Simulation summary

Task: estimate the HSE06 hybrid DFT result for Y on La's site next to a vacancy of O in hexagonal La2O3 in P-3m1 (charge -1, spin 1/2, on the O site with 6 La at a mean 2.73 Å, about C1 symmetry, nucleus: Y with 6 O at 2.22 to 3.05 Å, part of the defect, 5.19 Å from the atom with the most spin) (remark: this charge is never the stable one; the defect's images may have set the spin's place).
Answer: net spin within the atom's Voronoi cell 0.078 electrons, s-orbital spin population in the atom's PAW sphere 0.001 electrons, integrated p spin density inside the atomic PAW sphere 0.008 electrons, d-projected spin magnetization within the atom's PAW sphere 0.049 electrons and f-orbital spin population in the atom's PAW sphere 0.003 electrons

Q: What does PBEsol on HSE06 geometries give for a defect pair of F on the O site and Sc on the Hf site in ordered Hf0.5Zr0.5O2 in Pc (polar orthorhombic phase, Hf and Zr in alternate (001) planes, charge -1, spin 1/2, on the O site with 2 Hf and 1 Zr at a mean 2.11 Å, about C1 symmetry, nucleus: F with 1 Sc at 2.13 Å, 1 Hf at 2.24 Å and 1 Zr at 2.34 Å, part of the defect, 2.34 Å from the atom with the most spin)?
A: The net spin within the atom's Voronoi cell is 0.008 electrons.

Q: What does r2SCAN on HSE06 geometries give for a defect pair of a C antisite on the Si site and vanadium on the Si site in 4H-SiC in P63mc (4H polytype, charge 0, spin 1/2, on the quasi-cubic site of Si and the quasi-cubic site of Si, about C1 symmetry, nucleus: C with 3 Si at 1.87 to 1.88 Å and 1 V at 1.99 Å, 1.99 Å from the atom with the most spin)?
A: The net spin within the atom's Voronoi cell is -0.009 electrons.

Q: What does HSE06 hybrid DFT give for Be on Al's site next to interstitial H in wurtzite AlN in P63mc (charge -1, spin 1/2, about Cs symmetry, nucleus: Al with 4 N at 1.90 to 1.92 Å and 1 H at 2.05 Å, 2.05 Å from the atom with the most spin) (remark: this charge is never the stable one)?
A: The net spin within the atom's Voronoi cell is 0.006 electrons, the s-orbital spin population in the atom's PAW sphere is -0.001 electrons, the integrated p spin density inside the atomic PAW sphere is -0.001 electrons and the d-projected spin magnetization within the atom's PAW sphere is 0.007 electrons.

Task: estimate the r2SCAN on HSE06 geometries result for a defect pair of Y on the Hf site and H in an interstitial position in baddeleyite-type HfO2 (charge -1, spin 1/2, about C1 symmetry, nucleus: Hf with 7 O at 2.05 to 2.24 Å, 3.54 Å from the atom with the most spin) (remark: this charge is never the stable one).
Answer: net spin within the atom's Voronoi cell 0.013 electrons

Q: What does DD-PBE0 on HSE06 geometries give for Ru in an interstitial position in α-Al2O3 (charge +3, spin 1/2, about C1 symmetry, nucleus: Al with 6 O at 1.85 to 1.99 Å, 3.37 Å from the atom with the most spin, the higher in isotropic coupling's size of 2 such)?
A: The net spin within the atom's Voronoi cell is 0.003 electrons.

Task: estimate the r2SCAN on HSE06 geometries result for Pd on the Si site in β-Si3N4 (charge 0, spin 1, about C1 symmetry, nucleus: Si with 4 N at 1.69 to 1.74 Å, 3.1 Å from the atom with the most spin) (remark: the ground state is unsure).
Answer: net spin within the atom's Voronoi cell 0.007 electrons

Task: estimate the PBEsol on HSE06 geometries result for a defect pair of C on the O site and F on the O site in monoclinic ZrO2 in P21/c (charge 0, spin 1/2, on the O site with 4 Zr at a mean 2.21 Å and the O site with 3 Zr at a mean 2.09 Å, about C1 symmetry, nucleus: Zr with 6 O at 2.07 to 2.33 Å and 1 C at 2.20 Å, 2.2 Å from the atom with the most spin) (remark: this charge is never the stable one).
Answer: net spin within the atom's Voronoi cell 0.008 electrons

Task: estimate the HSE06 hybrid DFT result for Co in an interstitial position in zinc-blende Si0.5Ge0.5 in F-43m (an ordered alloy, charge +1, spin 1, about Td symmetry, nucleus: Si with 4 Ge at 2.40 to 2.44 Å and 1 Co at 2.45 Å, 2.45 Å from the atom with the most spin, mean of 4 alike).
Answer: net spin within the atom's Voronoi cell 0.023 electrons, s-orbital spin population in the atom's PAW sphere 0.001 electrons, integrated p spin density inside the atomic PAW sphere 0.014 electrons and d-projected spin magnetization within the atom's PAW sphere -0.003 electrons

Q: What does HSE06 hybrid DFT give for a defect pair of C on the P site and Cd on the In site in zinc-blende InP (charge -1, spin 1/2, about C3v symmetry, nucleus: P with 4 In at 2.55 to 2.61 Å, 3.93 Å from the atom with the most spin, mean of 3 alike)?
A: The net spin within the atom's Voronoi cell is 0.039 electrons, the s-orbital spin population in the atom's PAW sphere is 0.002 electrons and the integrated p spin density inside the atomic PAW sphere is 0.023 electrons.

Task: estimate the PBEsol on HSE06 geometries result for a defect pair of a substitutional Au impurity and a substitutional Se impurity in diamond cubic Si (charge +2, spin 1/2, about Cs symmetry, nucleus: Au with 3 Si at 2.41 to 2.43 Å and 1 Se at 2.71 Å, part of the defect, 2.41 Å from the atom with the most spin).
Answer: net spin within the atom's Voronoi cell 0.140 electrons